DFT results

Within DFT (r2SCAN), Zn₂AuMg₅ [I4/mcm, No. 140] is found to have a shortest Zn–Zn distance of 2.46 Å, a dNN(Mg–Zn) of 2.75 Å and a dNN(Mg–Au) of 2.87 Å.
Within DFT (r2SCAN), CuAgAu [P21/m] is found to have a volume-normalized absorption cross section of a small nanosphere in water (400–700 nm) of 29 μm²/μm³ and a volume-normalized absorption cross section of a small nanosphere in water (700–1350 nm) of 2.0 μm²/μm³.
BaAg2PbCl6 [R3] was studied in r2SCAN+rVV10 shifted to the HSE06 gap, where its long-wavelength index of refraction equals 1.90, its high-frequency dielectric constant equals 3.63, its RI at 589 nm equals 1.95, its Δn (long-wavelength limit) equals 0.051, its optical birefringence at 589 nm equals 0.058 and its Abbe number (νd) equals 28.
CoSc₃Si₂ [Pnma, No. 62] was studied in hybrid DFT (HSE06), where its max abs(m) in Co atomic spheres equals 1.47 μ_B and its max abs(m) in Sc atomic spheres equals 0.22 μ_B.